When orthorhombic WPdRb2S4 [Fddd] is calculated with r²SCAN+rVV10, the heat of formation is -1.0 eV atom⁻¹.
When rhombohedral Co12TmB6 [R-3m] is calculated with r2SCAN (remark: 4f moments left out), the d(log moment)/d(log volume) is 1.74 and the K is 222 GPa.
When Na4AgTeO6 [C2/c] is calculated with r2SCAN, the mean atomic volume is 12 Å^3/atom.
When monoclinic CuCoHf2 [P21/m] is calculated with r2SCAN, the elastic shear modulus is 47.9 GPa, the elastic modulus is 130 GPa, the Poisson's ratio σ is 0.36, the crystallographic density Dx is 12.2 g/cc, the K is 150 GPa and the elastic anisotropy (universal index) is 1.3.